Simulation summary

Crystal & Space group & System & Theory & Result \\
\hline
In2FeCo9N3 & P-3m1 & - & DFT (PBEsol) & magnetic moment 0.81 μB/atom \\
CuZr & #221 & uniaxial strain ∥ [111]: +3% & DFT (PBEsol) & lowest optical phonon at the zone centre (negative if imaginary) 140.5 cm⁻¹ \\
BiSeBr & P63mc & - & r2SCAN+D4 & formation energy -0.72 eV/atom \\
Fe4Co6NiPd5 & #2 & - & DFT (PBEsol) & formation energy 0.09 eV/atom \\